SevenNet-l3i5 (machine-learned potential) predicts that a Scᵢ (q = 0) center in AcScTeO₆ in P312 (27-atom cell, from the pure elements) has a defect formation energy of -3.14 eV.
r2SCAN meta-GGA predicts that a Cᵢ (q = 0) center in W₂MoCrN₄ in P-6m2 (32-atom cell, from the pure elements) (remark: doubtful) has a defect formation energy of 3.73 eV.
r2SCAN meta-GGA gives a neutral S vacancy (site 1 of 2) in AgAuS2 in P21/c (32-atom cell, from the pure elements) a defect formation energy of 1.90 eV.
HSE06 hybrid DFT gives a neutral Al vacancy (site 1 of 7) in Al7P5As2 in Cm (42-atom cell, from the pure elements) a defect formation energy of 5.70 eV.
rVV10 gives a Sn(Se) (q = 0) center (next to 1 Pd and 2 Sn) in PdSnSe₄ in C2/m (36-atom cell, from the pure elements) a defect formation energy of 0.61 eV.
r2SCAN meta-GGA predicts that a V(C) (q = 0) center in SnSi₃C₂Ge₂ in Fmm2 (32-atom cell, from the pure elements) (remark: doubtful: the cells may differ in a second way, such as a distortion that only some of them made, so their differences needn't come from the stated change) has a defect formation energy of 0.07 eV.
r2SCAN meta-GGA predicts that a Te(Hg) (q = 0) center (next to 2 Se and 2 Te) in Hg₂Zn₄SeTe₅ in Cm (36-atom cell, from the pure elements) has a defect formation energy of 1.72 eV.
DFT-LDA gives a Ga(N) (q = 0) center (1-fold site) in Ga₅N₂P₂Sb in Cm (30-atom cell, from the pure elements) (remark: doubtful: it includes the strain energy of another functional's geometry) a defect formation energy of 0.43 eV.
r2SCAN+D3(BJ) predicts that a V(Ag) (q = 0) center in Ag₂Cu₃ in P4₂/m (30-atom cell, Ag-rich) has a defect formation energy of 1.13 eV.
DFT-LDA predicts that a V(Mo) (q = 0) center in Mg₃MoO₆ in R3 (70-atom cell, from the pure elements) (remark: doubtful: it includes the strain energy of another functional's geometry) has a defect formation energy of 17.40 eV.
optB86b-vdW predicts that a Mg(Te) (q = 0) center in Mg₂TeO₅ in C2/c (48-atom cell, from the pure elements) (remark: doubtful: it includes the strain energy of another functional's geometry) has a defect formation energy of 3.41 eV.
DFT (PBEsol) gives a Sb(Ti) (q = 0) center in TiSbTe in C2/m (30-atom cell, from the pure elements) a defect formation energy of 3.38 eV.